Calculated properties

amorphous InGaZnO4, H atom (of a hydroxyl; nearest O at 0.996 and 1.80 Å; its O has Ga at 1.96 Å (which has 5 O), Zn at 2.12 Å (4 O), In at 2.40 Å (5 O)) at interstitial H (charge +1; as a hydroxyl; nearest metals Ga at 2.5 Å, Zn at 2.6 Å, Zn at 2.7 Å, In at 2.7 Å and Zn at 3.1 Å) by HSE06 on r²SCAN geometries (remark: such values missed their lab check, which had only other elements; a learned potential made the glass) -> C_Q(²H) 0.207 MHz, ηQ 0.05